DFT results

Calculations on ordered Al0.25Ga0.75SCl in Cm with rVV10 yield a G_H of 12.75 GPa, a Young's modulus E in the Hill approximation of 32.50 GPa and a polycrystalline Poisson's ratio ν (Hill average) of 0.274.
Calculations on Na2AuBi in Cmcm with PET-OMat-S (machine-learned potential) yield a G_H of 10.04 GPa, a Young's modulus E in the Hill approximation of 26.48 GPa, a polycrystalline Poisson's ratio ν (Hill average) of 0.319, a v_L (polycrystal) of 2.359 km s⁻¹, a v_t (polycrystal) of 1.216 km s⁻¹ and a Debye temperature from elastic constants of 134.1 K.
With SevenNet-0 (machine-learned potential), we obtain for LuCr4C4 in I4/m a G_H of 64.83 GPa, a Young's modulus E in the Hill approximation of 172.1 GPa, an elastic stiffness constant C11 of 254.8 GPa, an elastic stiffness constant C12 of 117.0 GPa, an elastic stiffness constant C13 of 126.4 GPa and an elastic stiffness constant C33 of 247.1 GPa.
Calculations on Y2Zr6SO in Fm-3m with SevenNet-0 (machine-learned potential) yield a G_H of 19.71 GPa, a Young's modulus E in the Hill approximation of 55.60 GPa, an elastic stiffness constant C11 of 220.3 GPa, an elastic stiffness constant C12 of 45.36 GPa, an elastic stiffness constant C44 of 1.97 GPa and a polycrystalline Poisson's ratio ν (Hill average) of 0.411.
Calculations on Mn4NiIn5 in P4/mmm with PET-OMat-S (machine-learned potential) yield a G_H of 36.58 GPa, a Young's modulus E in the Hill approximation of 92.97 GPa, an elastic stiffness constant C11 of 112.6 GPa, an elastic stiffness constant C12 of 37.06 GPa, an elastic stiffness constant C13 of 54.82 GPa and an elastic stiffness constant C33 of 89.71 GPa.
With MACE-MPA-0 (machine-learned potential), we obtain for LiBa2O6Br in Fm-3m a G_H of 43.30 GPa, a Young's modulus E in the Hill approximation of 110.8 GPa, an elastic stiffness constant C11 of 118.7 GPa, an elastic stiffness constant C12 of 66.12 GPa, an elastic stiffness constant C44 of 60.52 GPa and a polycrystalline Poisson's ratio ν (Hill average) of 0.279.
With EAM (force field), we obtain for Fe4Cu3Pt2 in Imm2 (remark: doubtful: it relaxed to a cell whose proportions differ from the given one's by over 8%) a G_H of 42.66 GPa, a Young's modulus E in the Hill approximation of 117.1 GPa, a polycrystalline Poisson's ratio ν (Hill average) of 0.372, a v_L (polycrystal) of 4.090 km s⁻¹, a v_t (polycrystal) of 1.847 km s⁻¹ and a Debye temperature from elastic constants of 271.9 K.
Calculations on Cd3MgS3Se in Amm2 with MACE-MPA-0+D3(BJ) (machine-learned potential) yield a G_H of 12.65 GPa, a Young's modulus E in the Hill approximation of 35.17 GPa, a polycrystalline Poisson's ratio ν (Hill average) of 0.390, a v_L (polycrystal) of 4.007 km s⁻¹, a v_t (polycrystal) of 1.699 km s⁻¹ and a Debye temperature from elastic constants of 194.5 K.
With rigid-ion Morse (force field), we obtain for ordered Mg0.2Zn0.8O in Immm a G_H of 111.0 GPa, a Young's modulus E in the Hill approximation of 277.6 GPa, a polycrystalline Poisson's ratio ν (Hill average) of 0.251, a v_L (polycrystal) of 7.088 km s⁻¹, a v_t (polycrystal) of 4.087 km s⁻¹ and a Debye temperature from elastic constants of 646.0 K.
Calculations on Ca2MnI6 in R-3 with r2SCAN+rVV10 yield a G_H of 8.60 GPa, a Young's modulus E in the Hill approximation of 21.69 GPa, an elastic stiffness constant C11 of 37.80 GPa, an elastic stiffness constant C12 of 10.74 GPa, an elastic stiffness constant C13 of 6.98 GPa and an elastic stiffness constant C33 of 19.58 GPa.
Calculations on ScAuSn in P-6m2 with PET-MAD-S 1.6 (machine-learned potential) yield a G_H of 31.25 GPa, a Young's modulus E in the Hill approximation of 83.65 GPa, an E − E(P-62m) of 20.84 meV atom⁻¹, a polycrystalline Poisson's ratio ν (Hill average) of 0.339, a v_L (polycrystal) of 3.650 km s⁻¹ and a v_t (polycrystal) of 1.804 km s⁻¹.
With PET-OMAD-S (machine-learned potential), we obtain for Cu2SiP2 in I-42d a G_H of 35.63 GPa, a Young's modulus E in the Hill approximation of 96.73 GPa, an elastic stiffness constant C11 of 196.2 GPa, an elastic stiffness constant C12 of 56.85 GPa, an elastic stiffness constant C13 of 88.04 GPa and an elastic stiffness constant C33 of 159.7 GPa.
Calculations on Ca3NiO4 in R-3c with MACE-MPA-0 (machine-learned potential) yield a G_H of 50.75 GPa, a Young's modulus E in the Hill approximation of 129.3 GPa, an elastic stiffness constant C11 of 181.2 GPa, an elastic stiffness constant C12 of 79.00 GPa, an elastic stiffness constant C13 of 54.21 GPa and an elastic stiffness constant C33 of 135.3 GPa.
With MACE-MPA-0 (machine-learned potential), we obtain for TaCoNi in Cmcm a G_H of 88.90 GPa, a Young's modulus E in the Hill approximation of 238.2 GPa, a polycrystalline Poisson's ratio ν (Hill average) of 0.340, a v_L (polycrystal) of 5.393 km s⁻¹, a v_t (polycrystal) of 2.656 km s⁻¹ and a Debye temperature from elastic constants of 376.5 K.
Calculations on FePdCu2 in I-4m2 with MACE-MPA-0 (machine-learned potential) yield a G_H of 58.15 GPa, a Young's modulus E in the Hill approximation of 155.6 GPa, an elastic stiffness constant C11 of 200.2 GPa, an elastic stiffness constant C12 of 138.4 GPa, an elastic stiffness constant C13 of 139.9 GPa and an elastic stiffness constant C33 of 205.5 GPa.
With PET-OMat-S (machine-learned potential), we obtain for Ru3Ir2Co5 in P3m1 a G_H of 125.4 GPa, a Young's modulus E in the Hill approximation of 320.3 GPa, an elastic stiffness constant C11 of 442.2 GPa, an elastic stiffness constant C12 of 160.7 GPa, an elastic stiffness constant C13 of 135.8 GPa and an elastic stiffness constant C33 of 407.5 GPa.
With MACE-MPA-0 (machine-learned potential), we obtain for ordered Al2Si1.5Ge0.5O7 in R-3m a G_H of 138.3 GPa, a Young's modulus E in the Hill approximation of 348.0 GPa, an elastic stiffness constant C11 of 502.9 GPa, an elastic stiffness constant C12 of 228.7 GPa, an elastic stiffness constant C13 of 137.0 GPa and an elastic stiffness constant C33 of 281.2 GPa.
With SevenNet-l3i5 (machine-learned potential), we obtain for AgCu6Ge in P-6m2 a G_H of 30.54 GPa, a Young's modulus E in the Hill approximation of 84.94 GPa, an elastic stiffness constant C11 of 169.3 GPa, an elastic stiffness constant C12 of 113.3 GPa, an elastic stiffness constant C13 of 103.2 GPa and an elastic stiffness constant C33 of 188.4 GPa.
Calculations on V6NiPd in Pm-3 with SevenNet-l3i5 (machine-learned potential) yield a G_H of 47.97 GPa, a Young's modulus E in the Hill approximation of 132.9 GPa, an elastic stiffness constant C11 of 256.0 GPa, an elastic stiffness constant C12 of 162.5 GPa, an elastic stiffness constant C44 of 48.80 GPa and a polycrystalline Poisson's ratio ν (Hill average) of 0.386.
Calculations on SrAg2Al3 in P6/mmm with PET-OMat-S (machine-learned potential) yield a G_H of 37.03 GPa, a Young's modulus E in the Hill approximation of 93.58 GPa, an elastic stiffness constant C11 of 103.2 GPa, an elastic stiffness constant C12 of 38.92 GPa, an elastic stiffness constant C13 of 45.98 GPa and an elastic stiffness constant C33 of 130.5 GPa.
With EAM (force field), we obtain for Zr3Ni2Cu in P4/mmm a G_H of 47.25 GPa, a Young's modulus E in the Hill approximation of 125.6 GPa, an elastic stiffness constant C11 of 155.0 GPa, an elastic stiffness constant C12 of 106.8 GPa, an elastic stiffness constant C13 of 106.9 GPa and an elastic stiffness constant C33 of 152.9 GPa.
Calculations on In3Al3As4P2 in Cm with PET-OMAD-S (machine-learned potential) yield a G_H of 30.42 GPa, a Young's modulus E in the Hill approximation of 78.84 GPa, a polycrystalline Poisson's ratio ν (Hill average) of 0.296, an empirically predicted hardness H_V of 4.594 GPa, a v_L (polycrystal) of 4.858 km s⁻¹ and a v_t (polycrystal) of 2.616 km s⁻¹.
With MACE-MPA-0 (machine-learned potential), we obtain for Pt2PdTeSe5 in Cm (remark: doubtful: it relaxed to a cell whose proportions differ from the given one's by over 8%) a G_H of 17.35 GPa, a Young's modulus E in the Hill approximation of 46.18 GPa, a polycrystalline Poisson's ratio ν (Hill average) of 0.331, a v_L (polycrystal) of 2.906 km s⁻¹, a v_t (polycrystal) of 1.462 km s⁻¹ and a Debye temperature from elastic constants of 171.2 K.
Calculations on platinum (Pt) with MEAM (force field) yield a G_H of 66.23 GPa, a Young's modulus E in the Hill approximation of 184.6 GPa, an elastic stiffness constant C11 of 358.6 GPa, an elastic stiffness constant C12 of 254.6 GPa, an elastic stiffness constant C44 of 77.83 GPa and a polycrystalline Poisson's ratio ν (Hill average) of 0.394. In experiments on it, the shear modulus is 61 GPa (polycrystal, 291 K, pure, cast), the Young's modulus is 167 GPa (polycrystal, drawn), the C11 is 347 GPa (cubic, single crystal, 298 K), the C12 is 250.7 GPa (single crystal, 300 K), the C44 is 76 GPa (fcc) and the Poisson's ratio is 0.377 (cast).
With LDA, we obtain for LiVPtCd in F-43m a G_H of 52.04 GPa, a Young's modulus E in the Hill approximation of 140.4 GPa, an elastic stiffness constant C11 of 190.6 GPa, an elastic stiffness constant C12 of 137.2 GPa and an elastic stiffness constant C44 of 81.10 GPa.
Calculations on ordered Mg0.25Cd0.25Zn0.25Hg0.25S in Pmm2 with PBEsol yield a G_H of 19.72 GPa, a Young's modulus E in the Hill approximation of 53.66 GPa, a polycrystalline Poisson's ratio ν (Hill average) of 0.360, a v_L (polycrystal) of 4.329 km s⁻¹ and a v_t (polycrystal) of 2.023 km s⁻¹.
With SevenNet-0 (machine-learned potential), we obtain for W2GaC in P63/mmc (on the lattice of Cr2GaC) a G_H of 95.74 GPa, a Young's modulus E in the Hill approximation of 274.1 GPa, an elastic stiffness constant C11 of 859.9 GPa, an elastic stiffness constant C12 of 670.4 GPa, an elastic stiffness constant C13 of 639.0 GPa and an elastic stiffness constant C33 of 641.7 GPa.
Calculations on Fe5Ni7 in C2/m with PET-OMat-S (machine-learned potential) yield a G_H of 75.42 GPa, a Young's modulus E in the Hill approximation of 196.6 GPa, a polycrystalline Poisson's ratio ν (Hill average) of 0.303, a v_L (polycrystal) of 5.591 km s⁻¹, a v_t (polycrystal) of 2.970 km s⁻¹ and a Debye temperature from elastic constants of 442.1 K.
With PET-OMat-S (machine-learned potential), we obtain for pseudocubic Si3P4 in P-43m a G_H of 56.78 GPa, a Young's modulus E in the Hill approximation of 134.5 GPa, an elastic stiffness constant C11 of 121.6 GPa, an elastic stiffness constant C12 of 45.73 GPa, an elastic stiffness constant C44 of 74.40 GPa and a polycrystalline Poisson's ratio ν (Hill average) of 0.184.
Calculations on MgTiCl6 in R-3 with SevenNet-l3i5 (machine-learned potential) yield a G_H of 16.72 GPa, a Young's modulus E in the Hill approximation of 39.12 GPa, an elastic stiffness constant C11 of 34.89 GPa, an elastic stiffness constant C12 of 1.39 GPa, an elastic stiffness constant C13 of 15.76 GPa and an elastic stiffness constant C33 of 57.60 GPa.
Calculations on MoCo3B2 in P6/mmm with PET-OMat-S (machine-learned potential) yield a G_H of 132.6 GPa, a Young's modulus E in the Hill approximation of 339.0 GPa, an elastic stiffness constant C11 of 387.7 GPa, an elastic stiffness constant C12 of 152.1 GPa, an elastic stiffness constant C13 of 200.5 GPa and an elastic stiffness constant C33 of 422.7 GPa.
With SevenNet-0 (machine-learned potential), we obtain for Pt3CuAl3 in R3m a G_H of 37.52 GPa, a Young's modulus E in the Hill approximation of 105.0 GPa, an elastic stiffness constant C11 of 231.7 GPa, an elastic stiffness constant C12 of 154.3 GPa, an elastic stiffness constant C13 of 134.4 GPa and an elastic stiffness constant C33 of 263.1 GPa.